* CHCHCHCHCCH* on W(110): rev-vdW-DF2 q_Bader(ads) -2.26 e, ΔΦ_ads at an area of 1.14 nm² per adsorbate -0.58 eV, highest adsorbate normal-mode frequency (harmonic approximation) 3049 1/cm
* AlMe2(OiPr) adsorbed on fluorinated anatase TiO2(101), with 5.2 terminal F and 5.2 bridging F per nm², molecularly adsorbed at 0.86 per nm²: r2SCAN+rVV10 total Bader charge summed over the adsorbate atoms, net of nuclear charge 0.34 e, vacuum level shift upon adsorption -0.92 eV
* BCl3 adsorbed on bare zinc-blende ZnS(110), coverage 0.82 per nm², intact: r2SCAN+rVV10 total Bader charge summed over the adsorbate atoms, net of nuclear charge -0.13 e, vacuum level shift upon adsorption 0.31 eV
* NiCp2 adsorbed on bare Mo(110), molecularly adsorbed at 0.89 per nm²: r2SCAN+rVV10 (remark: partly dissociated, with a bond stretched by over 18%; at best metastable, as a reacted form is lower in r2SCAN+rVV10) total Bader charge summed over the adsorbate atoms, net of nuclear charge -2.15 e
* C2H5 adsorbed on the MeCp-precovered Ir(111) surface (1.9 MeCp/nm²), 1.61 nm² surface supercell: rev-vdW-DF2 q_Bader(ads) -0.15 e, work-function difference between the surface with and without the adsorbate -0.10 eV, highest adsorbate normal-mode frequency (harmonic approximation) 2959 1/cm
* NiCp(NO) adsorbed on Si-terminated NiSi2(111) precovered with 15.6 Ni per nm², 1.15 nm² surface supercell: rev-vdW-DF2 q_Bader(ads) -0.40 e, work-function difference between the surface with and without the adsorbate -0.46 eV, highest adsorbate normal-mode frequency (harmonic approximation) 3111 1/cm
* incoming H atom adsorbed on Ru(0001) with 4.9 C2H5 per nm² already on the surface, 1.02 nm² surface supercell: rev-vdW-DF2 (remark: the layer has a lower arrangement that the search missed; the search may have missed a lower arrangement of the layer) q_Bader(ads) -0.26 e, work-function difference between the surface with and without the adsorbate 0.04 eV, highest adsorbate normal-mode frequency (harmonic approximation) 1106 1/cm
* SiH3Cl adsorbed on Co/Si-terminated CoSi(100) precovered with 3.4 CH2CHCH2 per nm², 1.17 nm² cell: rev-vdW-DF2 (remark: the layer rearranges into a higher form than its reference, and a lower one may exist; it may split as it lands) q_Bader(ads) -0.27 e, work-function difference between the surface with and without the adsorbate 0.23 eV, highest adsorbate normal-mode frequency (harmonic approximation) 2136 1/cm
* CH3C(CH3)CH3(ads) on RuAl(110) with Al/Ru termination: rev-vdW-DF2 (remark: some starts fell apart, so it may be short-lived) q_Bader(ads) -0.18 e, ΔΦ_ads at an area of 1.01 nm² per adsorbate -0.84 eV, highest adsorbate normal-mode frequency (harmonic approximation) 3033 1/cm
* adsorbed cyclo[CH2CH2CH2CH2CH] on η2-phase CuAl(001) with Al/Cu termination (lattice axes ordered b < c < a): rev-vdW-DF2 q_Bader(ads) -0.76 e, ΔΦ_ads at an area of 1.23 nm² per adsorbate -0.15 eV, highest adsorbate normal-mode frequency (harmonic approximation) 2988 1/cm
* incoming O atom adsorbed on Rh(111) with 3.0 CHC per nm² already on the surface, 1.01 nm² surface supercell: rev-vdW-DF2 q_Bader(ads) -0.75 e, work-function difference between the surface with and without the adsorbate 0.11 eV, highest adsorbate normal-mode frequency (harmonic approximation) 499 1/cm
* atomic C adsorbed on Ru/Si-terminated CsCl-type RuSi(110) precovered with 6.2 CO per nm², 0.97 nm² surface supercell: rev-vdW-DF2 q_Bader(ads) -2.03 e, work-function difference between the surface with and without the adsorbate -0.01 eV, highest adsorbate normal-mode frequency (harmonic approximation) 967 1/cm
* SiH3SiH2SiH2 at Si-terminated MoSi2(112) (tetragonal polymorph) precovered by 4.0 PF3 per nm², 1.24 nm² surface supercell: rev-vdW-DF2 (remark: the surface itself rearranges; the layer rearranges into a lower form than its reference; an adsorbed state may be short-lived; the layer has a lower arrangement that the search missed; the search may have missed a lower arrangement of the layer) q_Bader(ads) 0.14 e, work-function difference between the surface with and without the adsorbate -0.12 eV, highest adsorbate normal-mode frequency (harmonic approximation) 2190 1/cm
* C2H4 adsorbed on the clean β-Si3N4(0001) surface, molecularly adsorbed at 0.67 per nm²: r2SCAN+rVV10 (remark: the surface is metastable, as it has a lower form) total Bader charge summed over the adsorbate atoms, net of nuclear charge -0.25 e, vacuum level shift upon adsorption -0.33 eV
* CH2 adsorbed on Si-terminated C54-TiSi2(111) precovered with 10.3 CH3 per nm², 1.36 nm² cell: rev-vdW-DF2 (remark: the surface itself rearranges; the layer rearranges into a higher form than its reference, and a lower one may exist; an adsorbed state may be short-lived; the layer has a lower arrangement that the search missed; may include a further rebuilding of the surface) q_Bader(ads) -1.32 e, work-function difference between the surface with and without the adsorbate 0.01 eV, highest adsorbate normal-mode frequency (harmonic approximation) 3103 1/cm
* CHCNH adsorbed on Al/Cu-terminated θ-CuAl2(101): rev-vdW-DF2 q_Bader(ads) -2.41 e, ΔΦ_ads at an area of 1.41 nm² per adsorbate -0.33 eV, highest adsorbate normal-mode frequency (harmonic approximation) 3322 1/cm
* O3 adsorbate on an InP(100)-(2×2) slab ending in P dimers that each hold one H atom, molecularly adsorbed at 0.72 per nm²: r2SCAN+rVV10 (remark: at best metastable, as a reacted form is lower in r2SCAN+rVV10; a bond of the surface opens) total Bader charge summed over the adsorbate atoms, net of nuclear charge -1.56 e, vacuum level shift upon adsorption 0.11 eV
* SiH4* on Si-terminated IrSi(011) (b < a < c) at a preadsorbed F coverage of 5.7 nm⁻², 1.57 nm² surface supercell: rev-vdW-DF2 (remark: the surface itself rearranges; an adsorbed state may be short-lived; it may split as it lands; the layer has a lower arrangement that the search missed) q_Bader(ads) 0.18 e, work-function difference between the surface with and without the adsorbate -0.46 eV, highest adsorbate normal-mode frequency (harmonic approximation) 2240 1/cm
* carbon atom adsorbed on Ni/Si-terminated NiSi (111) at a CO precoverage of 8.6 per nm², 1.16 nm² surface supercell: rev-vdW-DF2 (remark: the surface itself rearranges) q_Bader(ads) -2.23 e, work-function difference between the surface with and without the adsorbate 0.19 eV, highest adsorbate normal-mode frequency (harmonic approximation) 746 1/cm
* atomic N adsorbed on Si-terminated NbSi2(10-12) precovered with 3.9 Si per nm², 1.53 nm² surface supercell: rev-vdW-DF2 (remark: the surface itself rearranges; the search may have missed a lower arrangement of the layer) q_Bader(ads) -2.11 e, work-function difference between the surface with and without the adsorbate 0.01 eV, highest adsorbate normal-mode frequency (harmonic approximation) 856 1/cm
* SiH3Cl adsorbed on a silicon-terminated Mo3Si(110) slab precovered with 17.7 fluorine atoms per nm², 1.35 nm² surface supercell: rev-vdW-DF2 (remark: the surface itself rearranges) q_Bader(ads) 0.03 e, work-function difference between the surface with and without the adsorbate -0.10 eV, highest adsorbate normal-mode frequency (harmonic approximation) 2205 1/cm
* Ni(dmap)2 adsorbed on Al/Ni-terminated NiAl(110) precovered with 7.3 CH3 per nm², 1.64 nm² cell, dmap: 1-dimethylamino-2-propoxide: rev-vdW-DF2 q_Bader(ads) 0.18 e, work-function difference between the surface with and without the adsorbate -0.60 eV, highest adsorbate normal-mode frequency (harmonic approximation) 3062 1/cm
* GaEt3 adsorbed on amorphous HfO2 with 6.7 F per nm², molecularly adsorbed at 0.84 per nm²: r2SCAN+rVV10 (remark: one small patch, and a learned potential made the glass; the surface is metastable, as it has a lower form) total Bader charge summed over the adsorbate atoms, net of nuclear charge 0.03 e, vacuum level shift upon adsorption -0.25 eV
* CH3CCC(CH3)O on Al/Rh-terminated RhAl(110) in the presence of preadsorbed oxygen (5.9 × 10¹⁴ atoms/cm²), 1.01 nm² surface supercell: rev-vdW-DF2 (remark: the surface itself rearranges) q_Bader(ads) -1.36 e, work-function difference between the surface with and without the adsorbate -0.80 eV, highest adsorbate normal-mode frequency (harmonic approximation) 3043 1/cm